| compound | theory | remark | result |
|---|---|---|---|
| Co$_{55}$B$_{19}$P$_{18}$Zr$_8$ glass | DFT (r2SCAN) | a learned potential made the glass | density 7.334 g/cm³; mean coordination 11.1; mean bond length 2.431 Å; formation energy -0.291 eV/atom |
| 27.4In$_2$O$_3$-33.1ZnO-25.5WO$_3$-14SnO$_2$ glass (mol%) | r²SCAN+rVV10 | a learned potential made the glass | density 6.753 g/cm³; Young's modulus 93.2 GPa; mean coordination of the cations 5.32; mean bond length 2.054 Å; formation energy -1.87 eV/atom |
| 80ZrO$_2$-14.7HfO$_2$-5.3Ta$_2$O$_5$ glass (mol%) | r²SCAN+rVV10 | a learned potential made the glass | density 6.364 g/cm³; Young's modulus 138 GPa; mean coordination of the cations 6.47; mean bond length 2.113 Å; formation energy -3.60 eV/atom |
| 56.2Al$_2$O$_3$-43.8HfO$_2$ glass (mol%) | r²SCAN+rVV10 | a learned potential made the glass | density 5.448 g/cm³; Young's modulus 164 GPa; mean coordination of the cations 5.17; mean bond length 1.921 Å; formation energy -3.37 eV/atom |
| 50.4Nb$_2$O$_5$-37.6TiO$_2$-12WO$_3$ glass (mol%) | r²SCAN+rVV10 | a learned potential made the glass | density 4.464 g/cm³; Young's modulus 82.7 GPa; mean coordination of the cations 5.57; mean bond length 1.945 Å; formation energy -2.89 eV/atom |
| Fe$_{78}$B$_{13}$Cr$_9$ glass | DFT (r2SCAN) | a learned potential made the glass | density 7.337 g/cm³; mean coordination 12.4; mean bond length 2.529 Å; formation energy 0.117 eV/atom |
| amorphous Si91Al9 oxynitride with 45% N | r²SCAN+rVV10 | a learned potential made the glass | density 2.697 g/cm³; Young's modulus 145 GPa; mean coordination of the cations 3.99; mean bond length 1.698 Å; formation energy -2.02 eV/atom |
| amorphous Al82La10Y8 oxide | r²SCAN+rVV10 | a learned potential made the glass | density 3.803 g/cm³; Young's modulus 138 GPa; mean coordination of the cations 4.94; mean bond length 1.958 Å; formation energy -3.34 eV/atom |
| 52.2Al$_2$O$_3$-24.8Y$_2$O$_3$-23ZrO$_2$ glass (mol%) | r²SCAN+rVV10 | a learned potential made the glass | density 4.130 g/cm³; Young's modulus 133 GPa; mean coordination of the cations 5.35; mean bond length 2.030 Å; formation energy -3.47 eV/atom |
| Sb$_{29}$Te$_{71}$ glass | r²SCAN+rVV10 | a learned potential made the glass | density 5.869 g/cm³; Young's modulus 21.0 GPa; mean coordination 2.52; formation energy 0.0274 eV/atom |
| Sb$_9$P$_6$Te$_{80}$S$_5$ glass | r²SCAN+rVV10 | a learned potential made the glass | density 5.542 g/cm³; Young's modulus 19.7 GPa; mean coordination 2.44; mean bond length 2.795 Å; formation energy 0.0901 eV/atom |
| amorphous Ta87Ti13 oxide | r²SCAN+rVV10 | a learned potential made the glass | density 7.235 g/cm³; Young's modulus 102 GPa; mean coordination of the cations 5.74; mean bond length 1.959 Å; formation energy -3.05 eV/atom |
| 47.1Y$_2$O$_3$-52.9HfO$_2$ glass (mol%) | r²SCAN+rVV10 | a learned potential made the glass | density 6.714 g/cm³; Young's modulus 121 GPa; mean coordination of the cations 6.29; mean bond length 2.222 Å; formation energy -3.81 eV/atom |
| 91.9HfO$_2$-4.3Nb$_2$O$_5$-3.8Ta$_2$O$_5$ glass (mol%) | r²SCAN+rVV10 | a learned potential made the glass | density 8.992 g/cm³; Young's modulus 146 GPa; mean coordination of the cations 6.43; mean bond length 2.089 Å; formation energy -3.60 eV/atom |
| amorphous Hf80Zr20 oxide | r²SCAN+rVV10 | a learned potential made the glass | density 8.575 g/cm³; Young's modulus 149 GPa; mean coordination of the cations 6.48; mean bond length 2.113 Å; formation energy -3.70 eV/atom |
| 39.9Ta$_2$O$_5$-32.2TiO$_2$-28ZrO$_2$ glass (mol%) | r²SCAN+rVV10 | a learned potential made the glass | density 6.622 g/cm³; Young's modulus 102 GPa; mean coordination of the cations 5.88; mean bond length 2.002 Å; formation energy -3.19 eV/atom |
| Ge$_{49}$Se$_{51}$ glass | r²SCAN+rVV10 | a learned potential made the glass | density 4.755 g/cm³; Young's modulus 29.5 GPa; mean coordination 2.99; mean bond length 2.493 Å; formation energy -0.127 eV/atom |
| 20.1Ta$_2$O$_5$-35.1TiO$_2$-35.1ZrO$_2$-9.7Y$_2$O$_3$ glass (mol%) | r²SCAN+rVV10 | a learned potential made the glass | density 6.003 g/cm³; Young's modulus 117 GPa; mean coordination of the cations 6.16; mean bond length 2.079 Å; formation energy -3.38 eV/atom |
| Hf$_{0.94}$Si$_{0.06}$O$_{1.607}$N$_{0.262}$ glass | r²SCAN+rVV10 | a learned potential made the glass | density 9.327 g/cm³; Young's modulus 155 GPa; mean coordination of the cations 6.20; mean bond length 2.102 Å; formation energy -3.38 eV/atom |
| amorphous Sn54Hf26Si12W8 oxide | r²SCAN+rVV10 | a learned potential made the glass | density 6.665 g/cm³; Young's modulus 107 GPa; mean coordination of the cations 5.69; mean bond length 2.029 Å; formation energy -2.39 eV/atom |
| In$_{18}$Ge$_9$Te$_{66}$S$_7$ glass | r²SCAN+rVV10 | a learned potential made the glass | density 5.544 g/cm³; Young's modulus 23.2 GPa; mean coordination 2.92; mean bond length 2.767 Å; formation energy -0.131 eV/atom |
| amorphous Si52Al28P20 oxide | r²SCAN+rVV10 | a learned potential made the glass | density 2.318 g/cm³; Young's modulus 65.1 GPa; mean coordination of the cations 4.02; mean bond length 1.640 Å; formation energy -2.88 eV/atom |
| 70SnO$_2$-30ZrO$_2$ glass (mol%) | r²SCAN+rVV10 | a learned potential made the glass | density 6.179 g/cm³; Young's modulus 131 GPa; mean coordination of the cations 6.07; mean bond length 2.096 Å; formation energy -2.30 eV/atom |
| 40.8Ta$_2$O$_5$-59.2ZrO$_2$ glass (mol%) | r²SCAN+rVV10 | a learned potential made the glass | density 6.959 g/cm³; Young's modulus 111 GPa; mean coordination of the cations 6.04; mean bond length 2.038 Å; formation energy -3.26 eV/atom |